DFT results

Compound	Case	Method	Spin density integrated over the atom's Voronoi cell [electrons]	s-projected spin magnetization within the atom's PAW sphere [electrons]	Atomic p spin population ρp (PAW sphere) [electrons]	d contribution to the site's PAW-sphere spin magnetisation [electrons]
silicon-I	substitutional copper (Cu(Si)), charge -2, spin 1/2, about Cs symmetry, nucleus: Si with 1 Cu at 2.27 Å and 3 Si at 2.33 to 2.37 Å, 3.61 Å from the atom with the most spin, mean of 2 alike	HSE06 hybrid DFT	0.070	0.006	0.023	0.002